- CaSiTeO6 in P312: r²SCAN net spin moment 0.00 μ_B/atom